diamond cubic Si, Ir at an interstitial site, charge 0, spin 1/2, about Cs symmetry, nucleus: Si with 4 Si at 2.33 to 2.37 Å, 2.33 Å from the atom with the most spin by PBEsol on HSE06 geometries (remark: the isotropic part lacks core polarization) => ²⁹Si isotropic hyperfine coupling constant 5.62 MHz, ²⁹Si dipolar hyperfine coupling T (A∥ = a_iso + 2T) 0.39 MHz
alpha-quartz O2Si [#154], B replacing Si, charge 0, spin 1/2, about C1 symmetry, nucleus: Si with 4 O at 1.61 to 1.62 Å, 4.18 Å from the atom with the most spin by HSE06 (remark: the isotropic part lacks core polarization) => ²⁹Si isotropic hyperfine coupling constant 1.07 MHz, ²⁹Si dipolar hyperfine coupling T (A∥ = a_iso + 2T) -0.18 MHz
β-N4Si3, H at an interstitial site adjacent to Ti replacing Si, charge -2, spin 1/2, about Cs symmetry, nucleus: Si with 4 N at 1.69 to 1.76 Å, 3.28 Å from the atom with the most spin, mean of 2 alike by PBEsol on HSE06 geometries (remark: the isotropic part lacks core polarization) => ²⁹Si isotropic hyperfine coupling constant -42.3 MHz, ²⁹Si dipolar hyperfine coupling T (A∥ = a_iso + 2T) -1.06 MHz
4H-SiC [P63mc], Zn on Si's site, 4H polytype, charge 0, spin 1, on the hexagonal site of Si, about Cs symmetry, nucleus: Si with 4 C at 1.87 to 1.90 Å, 1.87 Å from the atom with the most spin by DD-PBE0 on HSE06 geometries (remark: the isotropic part lacks core polarization) => ²⁹Si isotropic hyperfine coupling constant 9.67 MHz, ²⁹Si dipolar hyperfine coupling T (A∥ = a_iso + 2T) -0.74 MHz
sinoite (N2OSi2), N vacancy adjacent to F replacing O, charge +1, spin 1/2, about C1 symmetry, nucleus: Si with 1 O at 1.61 Å and 2 N at 1.70 to 1.73 Å, with the most spin by HSE06 (remark: this charge is never the stable one; the isotropic part lacks core polarization) => ²⁹Si isotropic hyperfine coupling constant -353 MHz, ²⁹Si dipolar hyperfine coupling T (A∥ = a_iso + 2T) -29.0 MHz
zinc-blende Si0.5Ge0.5, H at an interstitial site adjacent to a Si vacancy, an ordered alloy, charge 0, spin 1/2, about Cs symmetry, nucleus: Si with 4 Ge at 2.40 Å, 6.05 Å from the atom with the most spin by r2SCAN on HSE06 geometries (remark: the isotropic part lacks core polarization) => ²⁹Si isotropic hyperfine coupling constant -13.6 MHz, ²⁹Si dipolar hyperfine coupling T (A∥ = a_iso + 2T) -2.14 MHz